DFT results

- AlVO4 (aluminum vanadium oxide) (space group Fd-3m): r²SCAN density 3.60 g/cm³, energy above competing phases 164 meV/atom, cohesive energy 5.97 eV/atom
- Sc-Al compound ScAl7 (space group Fm-3m): PBEsol with the coupling to phonons Sommerfeld coefficient γ 15.28 mJ/(mol K²)
- MgAl2Ge2 (magnesium aluminum germanide) (space group P-3m1): r²SCAN formation energy -0.1 eV per atom
- SnSbTe (space group P3m1): PBEsol magnetic moment 0.0 μB per atom
- half-Heusler NaMgP (space group F-43m), carriers: holes: a thermal average over PBEsol's bands (fitted to HSE06's, with spin-orbit coupling) holes' conductivity mass on HSE06's bands 1.156 mₑ
- KLiZnS2 (space group P3m1): r2SCAN, averaged at 300 K mean hole mass 1.61 mₑ
- Rb2Li2HfSe4 (rubidium lithium hafnium selenide) (space group C222), temperature: 300: Boltzmann equation in r2SCAN mean lattice thermal conductivity in r2SCAN at 300 K 0.46 W/(m K)
- Mg2RhH6 (magnesium rhodium hydride) (space group Fm-3m): PBEsol logarithmic mean energy of the phonons that couple 66.8 meV, London penetration depth without defects 67 nm, coherence length without defects 4 nm, spread of the superconducting gap over the Fermi surface 11 %, product of λ and the phonons' mean square energy 12452 meV²
- Lu4ReTe2 (lutetium rhenium telluride) (space group I4/mcm): r2SCAN+rVV10 volume 27 Å³ per atom
- ScO(HCO2) (space group Pmm2): HSE06 computed band gap 3.1 eV
- Mg-Hg-In compound MgHgIn (space group I4mm), wavelength: 260, thickness: 10: r2SCAN, for the best-conducting or the mean polarisation energy of the lowest plasmon for the best-conducting or the mean polarisation 10.26 eV
- CoO2H (space group Pnnm): r2SCAN+U density 5.61 g/cm³, energy above competing phases 20 meV/atom; vs experiment: CoO2H (R-3m): density = 4.72 g/cm³
- Rb2SrTa2O7 (rubidium strontium tantalum oxide) (space group I4/mmm): HSE06 computed band gap 3.6 eV
- RbLiF2 (rubidium lithium fluoride) (space group I-42d): evGW0 computed band gap 11.6 eV
- Ca-Zn compound CaZn (space group Pm-3m): PBEsol, Reuss's bound at 300 K Reuss bulk modulus at 300 K by PBEsol 34 GPa
- Mg-Hg-Ga compound Mg2HgGa (space group Fm-3m): PBEsol, harmonic lowest optical phonon at Γ (negative if imaginary) by PBEsol 83 cm⁻¹, highest phonon at Γ without the LO shift by PBEsol 197 cm⁻¹, lowest phonon among the waves that double the cell (negative if imaginary) by PBEsol -1 cm⁻¹, top of the phonon spectrum by PBEsol 229 cm⁻¹